DFT results

When AlH(iPr-amd) adsorbed on Al-terminated Ni2Al3(10-11) (iPr-amd: N,N'-diisopropylacetamidinate) is calculated with rev-vdW-DF2, the shortest bond from adsorbate Al to surface Al is 2.54 Å, the shortest bond from adsorbate C to surface Al is 2.08 Å, the shortest bond from adsorbate N to surface Al is 2.01 Å, the Al-C bond length within the adsorbate is 2.50 Å, the longest C-C bond length within the adsorbate is 1.53 Å and the Al-N bond length within the adsorbate is 1.97 Å.
We ran rev-vdW-DF2 on AlH(N(CH3)3) adsorbed on Al-terminated D023-ZrAl3(110) and found that its shortest bond from adsorbate Al to surface Al is 2.63 Å, its shortest bond from adsorbate Al to surface Zr is 2.75 Å, its shortest bond from adsorbate H to surface Al is 1.89 Å, its Al-N bond length within the adsorbate is 2.09 Å, its C-N bond length within the adsorbate is 1.49 Å and its Al-H bond length within the adsorbate is 1.73 Å.